{"formula": "ScCoZn", "sg": "Imma", "case": "biaxially strained by -2% in the (100) plane", "xc": "SevenNet-0 (machine-learned potential)", "volume [A^3/atom]": 14.9}
{"formula": "MnRu₄Ge₃", "sg": "I4/mmm", "xc": "MACE-MPA-0 (machine-learned potential)", "volume [A^3/atom]": 13.8}
{"formula": "Ba₃Ni₂O₆", "sg": "I4/mmm", "case": "biaxially strained by -1.6% in the (100) plane", "xc": "MACE-MPA-0 (machine-learned potential)", "volume [A^3/atom]": 15.7}
{"formula": "Si₂S₃", "sg": "P3̄1m", "xc": "TM", "density of states within about 0.2 eV of the Fermi energy [states/eV per atom]": 0.345}
{"formula": "ZrMoWO₈", "sg": "Cm", "xc": "HSE12s", "calculated bandgap [eV]": 4.44}
{"formula": "TiMnFe₄", "sg": "F4̄3m", "case": "+2.25% shear deformation between [001] and [110]", "xc": "PBEsol+DMFT", "largest local d moment surviving at long times in the paramagnet [μ_B]": 3.298, "maximum instantaneous local moment of a d shell [μ_B]": 3.522}
{"formula": "Cs₄CrTe₄", "sg": "I4̄2m", "xc": "HSE06", "net magnetization [μB/atom]": 0.22}
{"formula": "Ti3RuRh2", "sg": "P4/mmm", "xc": "TPSS", "remark": "doubtful: it includes the strain energy of another functional's geometry", "ΔEf [eV per atom]": -0.73}
{"formula": "Ba₂TiSnO₆", "sg": "Fm3̄m", "case": "biaxially strained by -1.5% in the (001) plane", "xc": "B3LYP", "calculated bandgap [eV]": 5.07}
{"formula": "α-As2Te3", "sg": "C2/m", "case": "+1% uniaxial strain along [001]", "xc": "r2SCAN+D3(BJ)", "me* [mₑ]": 0.13, "expt.": "unstrained As2Te3 (C2/m): electron mass = 0.36 m_e (300 K)"}
{"formula": "magnesium germanium phosphide", "sg": "I4̄2d", "case": "(001) in-plane biaxial strain of +3%, no out-of-plane cell relaxation", "xc": "HSE06", "calculated bandgap [eV]": 2.11, "expt.": "unstrained MgGeP2 (sphalerite, F-43m): band gap = 2.0 eV"}
{"formula": "Fe2Mn", "sg": "P-3m1", "xc": "r2SCAN", "density of states within about 0.2 eV of the Fermi energy [states/eV per atom]": 0.701, "average Fermi velocity [10⁵ m/s]": 3.526, "spin polarization near EF [%]": -60.12, "largest on-site spin moment [μ_B]": 3.629}
{"formula": "CdCoF5", "sg": "Immm", "case": "no spin", "xc": "LDA", "remark": "doubtful: it includes the strain energy of another functional's geometry", "energy relative to the ferromagnetically initialized state [meV per Co atom]": -237.7}
{"formula": "Ce₂MnIr₄As₃", "sg": "P4̄m2", "xc": "MACE-MPA-0 (machine-learned potential)", "remark": "not the ground state", "ΔEf [eV per atom]": -0.70}
{"formula": "Ti₂PtNiCu₂Al₂", "sg": "P4̄m2", "xc": "vdW-DF", "volume [A^3/atom]": 14.4}
{"formula": "Sc₅P₄S", "sg": "I4/mmm", "xc": "PBEsol", "wavenumber of the lowest-lying optical phonon at the Brillouin zone centre (negative if imaginary) [cm^-1]": 86.79}
{"formula": "hexagonal dinickel silicide", "xc": "PBEsol", "density of states within about 0.2 eV of the Fermi energy [states/eV per atom]": 0.552}
{"formula": "LiAg₃HfTe₄", "sg": "P4̄3m", "xc": "PET-MAD-S 1.6 (machine-learned potential)", "polycrystalline shear modulus in the Voigt-Reuss-Hill approximation [GPa]": 11.90, "VRH Young's modulus [GPa]": 31.48, "elastic constant C11 [GPa]": 45.33, "elastic constant C12 [GPa]": 21.60, "elastic constant C44 [GPa]": 11.93, "Poisson's ratio νH in the Hill approximation": 0.322}
{"formula": "Al2TaC2", "sg": "Immm", "xc": "PBEsol", "wavenumber of the lowest-lying optical phonon at the Brillouin zone centre (negative if imaginary) [cm^-1]": 124.5}
{"formula": "Si₂H₄O₂SSe", "sg": "Pc", "xc": "r2SCAN+D3(BJ)", "calculated Eg (direct) [eV]": 3.561}
{"formula": "C₂₆H₁₆Te₂", "sg": "P2₁/c", "xc": "r2SCAN+D3(BJ)", "ΔEf [eV per atom]": 0.03}
{"formula": "Bi₂O₅", "sg": "C2/c", "xc": "r2SCAN", "density of states within about 0.4 eV of the Fermi energy [states/eV per atom]": 0.524}
{"formula": "La₂MnCo₃P₄", "sg": "P4̄m2", "xc": "r2SCAN", "ΔEf [eV per atom]": -0.89}
{"formula": "Pd₆TlSb", "sg": "P4/mmm", "xc": "PET-OMAD-S (machine-learned potential)", "volume [A^3/atom]": 15.9}